HSE06 hybrid DFT predicts that SnCs2AsH (#11) has a theoretical band gap of 1.16 eV. GW (G₀W₀@r2SCAN) predicts that MoS2 (P63/mmc) has a theoretical band gap of 1.75 eV. HSE06 hybrid DFT predicts that Rh2Fe (#65) has a theoretical band gap of 0.00 eV. HSE06 hybrid DFT gives Sn3NaSbTe5 (#160) a theoretical band gap of 0.30 eV. HSE06 hybrid DFT gives C10H6CdN10O6 (C2/c) a theoretical band gap of 2.91 eV. r2SCAN meta-GGA predicts that GaMg2BaGe (#107) has a theoretical band gap of 0.00 eV. HSE06 hybrid DFT predicts that Co2Si (dicobalt silicide) (#57) has a theoretical band gap of 0.00 eV. Experimentally, Co2Si (Pnma) has a band gap of 0 eV (metallic, no gap). HSE06 hybrid DFT gives PuLi3Se3 (#148) a theoretical band gap of 2.59 eV. r2SCAN+U gives Fe2BiBa3O9 (#164) a theoretical band gap of 0.00 eV. HSE06 hybrid DFT predicts that Cs2GeF4 (#11) has a theoretical band gap of 5.84 eV. HSE06 hybrid DFT gives CdRbPO4 (#11) a theoretical band gap of 4.82 eV. r2SCAN meta-GGA predicts that Ni3InSn5 (P6/mmm) has a theoretical band gap of 0.00 eV. HSE06 hybrid DFT predicts that PuCuAcO6 (#5) has a theoretical band gap of 2.55 eV. r2SCAN meta-GGA gives Pt8V2Ta (#12) a theoretical band gap of 0.00 eV. HSE06 hybrid DFT gives Pt2Rh2Ca3Ge4 (#71) a theoretical band gap of 0.00 eV. HSE06 hybrid DFT gives GeF2 (germanium(II) fluoride) (#19) a theoretical band gap of 5.19 eV.